Mg diffusion along the Σ5 (310)[001] symmetric tilt grain boundary in fcc Al
functional: RPBE
remark: the same calculation in r2SCAN missed its lab check
segregation energy from its most stable site in bulk Al (negative if bound): -0.49 eV